Task: estimate the DD-PBE0 result for N on O's site in amorphous InGaZnO4 (cooled at 270 K/ps) (mean over sites, Fermi level at the conduction band minimum, against ½N2 and ½O2) (remark: a learned potential made the glass; not checked against measurements, and a related check on crystals missed).
Answer: formation energy (charge +1) 6.01 eV and formation energy (charge -1) 3.45 eV

Task: estimate the r2SCAN+rVV10//rev-vdW-DF2 result for NH2NH on Mo(110) with 2.7 preadsorbed CH2CHCH2 per nm² (1.12 nm² surface supercell) (remark: the same calculation in rev-vdW-DF2 missed its lab check on clean surfaces).
Answer: formation energy (against NH3(g) and H2(g)) 0.09 eV and change in adsorption energy from the clean surface (positive if weaker) 0.44 eV

Q: What does RPBE//rev-vdW-DF2 give for CH3CH2CH2 on the (10-15) surface of ruthenium (remark: the same calculation in rev-vdW-DF2 missed its lab check)?
A: The formation energy (against CH4(g) and H2(g)) is 2.07 eV.

Q: What does rev-vdW-DF2 give for an adsorbed Ir atom on F-covered Ir(211) (F coverage 5.5 nm⁻²) (1.09 nm² surface supercell) (remark: this method missed its lab check on clean surfaces; an adsorbed state may be short-lived)?
A: The formation energy (against Ir(s)) is 0.95 eV and the change in adsorption energy from the clean surface (positive if weaker) is 0.43 eV.

Q: What does RPBE//rev-vdW-DF2 give for Cl-precovered Rh(111) (6.0 Cl per nm²) with adsorbed COOH (1.01 nm² surface supercell) (remark: the same calculation in rev-vdW-DF2 missed its lab check on clean surfaces)?
A: The formation energy (against H2O(g), CH4(g) and H2(g)) is 2.31 eV and the change in adsorption energy from the clean surface (positive if weaker) is 0.31 eV.